Formula; Case; Theory; Remark; Core-level O 1s binding energy (from the vacuum level of the adsorbate-free surface, calibrated to one measured line) [eV]; Core-level O 1s binding-energy shift (relative to the substrate's own line) [eV]
clean amorphous HfO₂ surface; "O atom (in C5H7O2; bonded to C, and to Hf of the surface; one of 2 alike) of reacted acetylacetone (enol) (split into C5H7O2 (on Hf) and H (on O)), at a coverage of 0.84/nm²"; PBEsol ΔSCF on r²SCAN+rVV10 geometries; "its lab check passed, but had no case like this; one small patch, and a learned potential made the glass; other products may be lower"; 537.65; 1.87